DFT results

Task: estimate the rev-vdW-DF2 result for solid Hf(C17H29)(C7H7) (C17H29 has SMILES CC(C)(C)c1cc(C(C)(C)C)[c-](C(C)(C)C)c1, C7H7 has SMILES C1=CC=C[CH-]C=C1) (hypothetical P21/c molecular crystal with 4 formula units in the primitive cell, packing taken from the Zr analog).
Answer: mean Hf-C bond length 2.388 angstrom, minimum intermolecular H–H distance 2.04 angstrom, minimum intermolecular C–C distance 3.31 angstrom and shortest intermolecular C···H distance 2.84 angstrom